Computed values

formula  case  theory  result
*(CH3)3CNH2 → *CH3C(CH2)(CH3)NH2 + *H over Ni(111)  -  harmonic transition-state theory on RPBE//rev-vdW-DF2  log10 of the rate constant of the forward reaction in s⁻¹ at 200 °C 2.3; log10 of the rate constant of the forward reaction in s⁻¹ at 300 °C 4.0; log10 of the rate constant of the forward reaction in s⁻¹ at 400 °C 5.3; log₁₀(k_−1/s⁻¹), reverse step, per site with θ = 1 for each reacting adsorbate, T = 300 °C 8.8; log10 of the reactive uptake coefficient per gas-surface collision at T = 300 °C -12.0
RuCl* on O-precovered Ru(0001), 11.8 O nm⁻²  lateral cell area: 1.02 nm²  rev-vdW-DF2  d_min(Ru_ads-Ru_surf) 2.41 Å; Ru-Cl bond length of the adsorbed species 2.21 Å